bare, unpassivated (001) surface of the monoclinic polymorph of HfO₂, Cl atom (bonded to Al) of intact adsorbed AlCl3, adsorbate coverage of 0.95 per nm² by r²SCAN ΔSCF on r²SCAN+rVV10 geometries (remark: not checked against measurements; the surface is metastable, as it has a lower form; at best metastable, as a reacted form is lower) → core-level Cl 2p3/2 binding-energy shift (relative to Cl bonded to Al in gaseous AlCl3) -2.92 eV, initial-state part of the Cl 2p3/2 shift (relative to Cl bonded to Al in gaseous AlCl3) -1.78 eV, final-state (screening) part of the Cl 2p3/2 shift (relative to Cl bonded to Al in gaseous AlCl3) -1.14 eV